Calculated properties

4H-SiC (P63mc), Mg on Si's site next to interstitial C, 4H polytype, charge -1, spin 1/2, on the quasi-cubic site of Si, about Cs symmetry, nucleus: C with 1 C at 1.27 Å, 2 Si at 1.79 to 1.95 Å and 1 Mg at 2.22 Å, part of the defect and with the most spin, mean of 2 alike / HSE / principal ¹³C hyperfine value (smallest in size) 57.7 MHz / principal ¹³C hyperfine value (middle in size) 58.8 MHz / principal ¹³C hyperfine value (largest in size) 142 MHz / core-polarization part of the isotropic ¹³C hyperfine coupling -28.0 MHz
C (carbon) (Fd-3m), oxygen-aluminum pair (O_{C}–Al_{C}), charge -2, spin 1/2, about C1 symmetry, nucleus: C with 4 C at 1.53 to 1.55 Å, 2.33 Å from the atom with the most spin / HSE / principal ¹³C hyperfine value (smallest in size) 20.5 MHz / principal ¹³C hyperfine value (middle in size) 21.3 MHz / principal ¹³C hyperfine value (largest in size) 26.9 MHz / core-polarization part of the isotropic ¹³C hyperfine coupling -1.21 MHz